MS0 gives Se-site Bi (site 1 of 4) in hexagonal VSe2 (No. 187) (1/24 substitution) a mean density of states in a window of roughly ±0.4 eV centred on E_F of 0.282 states/eV per atom, a spin polarization near E_F of 37.00 %, a total magnetic moment per cell of 13.39 μB and a maximum local spin moment of 1.402 μB.

optPBE-vdW predicts that the (100) surface of AlAsO4 (P21) (13.3 Å film) (remark: doubtful: it includes the strain energy of another functional's geometry) has a specific surface energy of 1.79 J m-2.

GGA-PBEsol gives orthorhombic Y3GdC8 (No. 71) a total magnetic moment per atom of 0.57 μ_B/atom.

r²SCAN predicts that the (110) facet of tetragonal LaCaS2 (No. 123) (17.2 Å thick film) has a specific surface energy of 0.59 J m-2.